Crystal & System & Functional & Remark & Length of the jump through the saddle point [angstrom] & Δr_max of the glass atoms (initial to final state of the jump) [angstrom] & Single-hop migration barrier from the shallower site (coarser settings) [eV] & Hopping barrier for that one jump from its deeper minimum, using coarser settings [eV] \\
\hline
amorphous Si-O-C network in which 9% of the atoms are C and none are H (model stoichiometry Si42C10O64) & one CO2 molecule, one amorphous cell, at its Si7O7 ring bottleneck, nearest atom 2.27 Å from the center in the gas-free matrix, minimum penetrant–matrix distance C–O 2.43 Å & r2SCAN+rVV10 & the glass is a bond-switching model; for the intact gas, which may also react with the glass & 2.9 & 0.2 & 0.32 & 0.48 \\
a-SiCN:H (21 at.% H, Si46N32C26H28) & one Xe atom, in the limiting constriction of one cell, whose centre lies 2.21 Å from the nearest atom of the undistorted network, shortest contact 2.54 Å for Xe···H & r2SCAN+rVV10 & the glass is a bond-switching model; bonds of the glass change; the gas only turns or shifts at the saddle & 0.2 & 2.0 & 1.72 & 2.81 \\
OSG network (SiCOH) of composition Si22C22O33H66 with as many CH3 groups as silicon atoms & one HCl molecule, in the limiting constriction of one cell, whose centre lies 1.94 Å from the nearest atom of the undistorted network, shortest contact 1.60 Å for H···O & r2SCAN+rVV10 & the glass is a bond-switching model; a lower path may be missing & 1.3 & 3.3 & 0.05 & 0.48 \\
fluorosilicate glass (SiOF) with 7% F (modelled as Si36F8O68) & one He atom, at one cell's bottleneck, in a ring of 7 Si and 7 O atoms, centred 2.1 Å from the nearest atom of the undisturbed glass, closest contact He to O 2.37 Å & r2SCAN+rVV10 & the glass is a bond-switching model & 5.4 & 0.1 & 0.15 & 0.22 \\